Calculated properties

When thermal ALD of Ru on Ru(0001) from Ru(cymene)(chd), then O2, then NH3 (doses: 10 Pa for 2 s then 100 Pa for 10 s then 100 Pa for 10 s, with 5 s purges, chd: 1,3-cyclohexadiene, cymene: p-cymene) is calculated with a mean-field microkinetic model on rev-vdW-DF2 (worse than guessing on published processes) (remark: this model missed its lab check; the model has no sink for the precursor's carbon, so any that stays limits growth; self-limited growth), the net Ru loading per cycle at T = 300 °C is 1.9 atoms/nm² and the net Ru loading per cycle at T = 400 °C is 1.7 atoms/nm².